When BaSrTi2O6 [Amm2] is calculated with DFT (r2SCAN), the lowest optical phonon at the zone centre (negative if imaginary) is -60.49 cm⁻¹, the mean electronic relative permittivity is 5.415 and the long-wavelength refractive index (mean over directions) is 2.327. As measured, Ba0.5Sr0.5TiO3 (alloy, Pm-3m) has an electronic permittivity of 5.48 (298 K, square of refractive index, film deposited at 50% OMR, refractive index squared) and a refractive index of 1.97 (film, at 800 nm).
When ordered Mg0.5Zn0.5O [P4/mmm] is calculated with DFT (PBE), the lowest optical phonon at the zone centre (negative if imaginary) is 181.2 cm⁻¹ and the mean electronic relative permittivity is 4.308.
When ordered Mg0.5Zn0.5Se [P3m1] is calculated with SevenNet-l3i5 (machine-learned potential), the lowest optical phonon at the zone centre (negative if imaginary) is 20.88 cm⁻¹.
When NiAg3 [P4/mmm] is calculated with EAM (force field), the lowest optical phonon at the zone centre (negative if imaginary) is 84.50 cm⁻¹.
When ordered Sn0.5Si0.5C [P-4m2] (+1.5% (110) biaxial strain) is calculated with DFT (PBEsol), the lowest optical phonon at the zone centre (negative if imaginary) is 227.8 cm⁻¹.
We ran DFT (LDA) on ordered Ge1.5Si1.5N4 [Imm2] and found that its lowest optical phonon at the zone centre (negative if imaginary) is 177.4 cm⁻¹, its mean electronic relative permittivity is 5.915 and its long-wavelength refractive index (mean over directions) is 2.432.
We ran MACE-MPA-0 (machine-learned potential) on In2AlGaSe6 [P1] and found that its lowest optical phonon at the zone centre (negative if imaginary) is 36.75 cm⁻¹.
When ordered Hf0.5Zr0.5O2 [P-4m2] (at a pressure of 8 GPa) is calculated with CHGNet 0.3.0 (machine-learned potential), the lowest optical phonon at the zone centre (negative if imaginary) is 113.5 cm⁻¹.
When ordered Cd0.25Zn0.75Te [Cm] (at a pressure of 12 GPa) is calculated with DFT (PBE), the lowest optical phonon at the zone centre (negative if imaginary) is 11.70 cm⁻¹.
When beta-K2Hg3Sn2S8 is calculated with PET-OMat-S (machine-learned potential), the lowest optical phonon at the zone centre (negative if imaginary) is 19.94 cm⁻¹.
We ran MACE-MPA-0 (machine-learned potential) on Hf2ZrCN2 [I4/mmm] and found that its lowest optical phonon at the zone centre (negative if imaginary) is 106.1 cm⁻¹.
We ran DFT (PBEsol) on In2GaP3 [I-4m2] (-2% (001) biaxial strain) and found that its lowest optical phonon at the zone centre (negative if imaginary) is 59.24 cm⁻¹.
When MoP [P63/mmc] (+1% biaxial strain in the (0001) plane) is calculated with DFT (PBEsol), the lowest optical phonon at the zone centre (negative if imaginary) is 177.3 cm⁻¹.
When Ba2BiSbO6 [R-3] (+0.8% biaxial strain in the (10-10) plane) is calculated with MACE-MPA-0 (machine-learned potential), the lowest optical phonon at the zone centre (negative if imaginary) is 42.92 cm⁻¹.
When L10 FePd [P4/mmm] is calculated with MACE-MPA-0 (machine-learned potential), the lowest optical phonon at the zone centre (negative if imaginary) is 157.8 cm⁻¹.
We ran DFT (PBE) on Li2PdBr4 [P4/mmm] and found that its lowest optical phonon at the zone centre (negative if imaginary) is -131.3 cm⁻¹.
We ran DFT (PBE) on Sc2AlN3 [I-4m2] and found that its lowest optical phonon at the zone centre (negative if imaginary) is 175.4 cm⁻¹ and its mean electronic relative permittivity is 6.210.
We ran r2SCAN+D3(BJ) on α-SnO [P4/nmm] (+1.2% biaxial strain in the (001) plane) and found that its lowest optical phonon at the zone centre (negative if imaginary) is 112.7 cm⁻¹.
When InF3 [R-3c] is calculated with DFT (PBE), the lowest optical phonon at the zone centre (negative if imaginary) is 95.40 cm⁻¹, the mean electronic relative permittivity is 2.272, the long-wavelength refractive index (mean over directions) is 1.507 and the birefringence (extraordinary less ordinary index) is 0.012. Experimentally, InF3 (R-3c) has a refractive index of 1.453 (at 589 nm, only one index listed).
We ran PET-MAD-S 1.6+D3(BJ) (machine-learned potential) on ordered GaTe0.5Se0.5 [P-6m2] (at a pressure of 2 GPa) and found that its lowest optical phonon at the zone centre (negative if imaginary) is 26.58 cm⁻¹.
We ran DFT (PBE) on MgCdSSe [P3m1] and found that its lowest optical phonon at the zone centre (negative if imaginary) is 58.19 cm⁻¹, its mean electronic relative permittivity is 5.452 and its long-wavelength refractive index (mean over directions) is 2.335.
We ran MACE-MPA-0 (machine-learned potential) on Cd4SnSiO8 [F-43m] and found that its lowest optical phonon at the zone centre (negative if imaginary) is 49.27 cm⁻¹.
When Cs4WSO6 [P3] is calculated with PET-MAD-S 1.6 (machine-learned potential), the lowest optical phonon at the zone centre (negative if imaginary) is 10.25 cm⁻¹.
When BN [Fmm2] (+1.5% (010) biaxial strain) is calculated with DFT (LDA), the lowest optical phonon at the zone centre (negative if imaginary) is 764.1 cm⁻¹.